With r2SCAN ΔSCF on r2SCAN+rVV10 geometries, we obtain for a surface Ni atom (bonded to 4 Si, and to O of the adsorbate; level with the adsorbate-free surface's top heavy atom) beside reacted O3 (split into O (on Si) and 2 × O (on Ni and Si)) on pristine NiSi(010) in the Pnma setting with b as the smallest lattice parameter (surface coverage 0.89 nm⁻²) (remark: its lab check passed, but had no case like this; the thin slab distorts; the surface is metastable, as it has a lower form; other products may be lower) a Ni 2p3/2 BE shift from the substrate signal of -1.21 eV, a Ni 2p3/2 initial-state shift vs. the substrate line of -1.11 eV and a Ni 2p3/2 final-state shift vs. the substrate line of -0.10 eV.